Simulation summary

DFT-PBE gives CNb (P-6m2, hexagonal) a density of states within about 0.2 eV of the Fermi energy of 0.832 states/eV per atom, an average Fermi velocity of 3.600 10⁵ m/s, an orientationally averaged unscreened plasma frequency of 5.347 eV, a ħω_p,ab of 5.519 eV, an unscreened plasma frequency along c of 4.984 eV and a ρ0λ averaged over transport directions of 7.130 10⁻¹⁶ Ω m².

DFT-PBEsol gives AgAl2Ti (P4/mmm, tetragonal) a density of states within about 0.2 eV of the Fermi energy of 0.484 states/eV per atom, an average Fermi velocity of 4.630 10⁵ m/s, a shear modulus (VRH average) of 65.45 GPa, a modulus of elasticity (Hill average) of 166.1 GPa, an elastic modulus C11 of 192.4 GPa and an elastic modulus C12 of 80.29 GPa.

DFT-PBE gives C2NbW (P-6m2, hexagonal) a density of states within about 0.2 eV of the Fermi energy of 0.433 states/eV per atom.

DFT-PBE predicts that AlB2-type B2V (applied [0001]–[11-20] shear of +6.75%) has a density of states within about 0.2 eV of the Fermi energy of 0.395 states/eV per atom, an average Fermi velocity of 4.968 10⁵ m/s, an orientationally averaged unscreened plasma frequency of 6.106 eV and a ρ0λ averaged over transport directions of 7.152 10⁻¹⁶ Ω m².

DFT-PBE predicts that MgPd3 (Pm-3m, cubic) (fixed LaPd3 cell) has a density of states within about 0.2 eV of the Fermi energy of 1.081 states/eV per atom and an average Fermi velocity of 2.740 10⁵ m/s.

DFT-PBE gives C2MoTa (R3m, rhombohedral) a density of states within about 0.2 eV of the Fermi energy of 0.630 states/eV per atom and an average Fermi velocity of 3.697 10⁵ m/s.

DFT-PBE gives fluorite-type AuIn2 (at 2 GPa) a density of states within about 0.2 eV of the Fermi energy of 0.336 states/eV per atom and an average Fermi velocity of 11.54 10⁵ m/s.

DFT-PBE gives L12 Pt3Sc (Pm-3m, cubic) a density of states within about 0.2 eV of the Fermi energy of 0.673 states/eV per atom and an average Fermi velocity of 3.947 10⁵ m/s.

DFT (LDA) gives C2Cr (P6222, hexagonal) a density of states within about 0.2 eV of the Fermi energy of 0.499 states/eV per atom.

DFT (r2SCAN) predicts that Al3CoRh (P3m1, trigonal) has a density of states within about 0.2 eV of the Fermi energy of 0.664 states/eV per atom, a shear modulus (VRH average) of 75.58 GPa, a modulus of elasticity (Hill average) of 195.0 GPa, an elastic modulus C11 of 249.1 GPa, an elastic modulus C12 of 109.2 GPa and an elastic modulus C13 of 91.99 GPa.

DFT-PBEsol predicts that AuLi3 (Fm-3m, cubic) has a density of states within about 0.2 eV of the Fermi energy of 0.332 states/eV per atom, an average Fermi velocity of 7.100 10⁵ m/s, a shear modulus (VRH average) of 10.93 GPa, a modulus of elasticity (Hill average) of 29.88 GPa, an elastic modulus C11 of 39.77 GPa and an elastic modulus C12 of 36.40 GPa.

PBEsol+SOC predicts that Zr2CP (P-3m1) has a density of states within about 0.2 eV of the Fermi energy of 0.587 states/eV per atom and an average Fermi velocity of 3.172 10⁵ m/s.

DFT-PBE gives Ti2AlN (P63/mmc) (+2.4% biaxial strain in the (0001) plane, other dimensions held) a density of states within about 0.2 eV of the Fermi energy of 0.494 states/eV per atom.

DFT-PBEsol gives Al2CuRu3 (P-3m1, trigonal) (fixed NbRu3Al2 cell) a density of states within about 0.2 eV of the Fermi energy of 1.190 states/eV per atom, an orientationally averaged unscreened plasma frequency of 4.420 eV, a ħω_p,ab of 4.648 eV, an unscreened plasma frequency along c of 3.924 eV, a ρ0λ averaged over transport directions of 7.987 10⁻¹⁶ Ω m² and a basal-plane ρλ of 7.408 10⁻¹⁶ Ω m².

DFT (LDA) gives D022 Al3V (uniaxial [110] strain of -2.4%, laterally clamped) (remark: doubtful) a density of states within about 0.2 eV of the Fermi energy of 0.203 states/eV per atom.

DFT-PBE predicts that A15 AuTa3 has a density of states within about 0.2 eV of the Fermi energy of 1.450 states/eV per atom.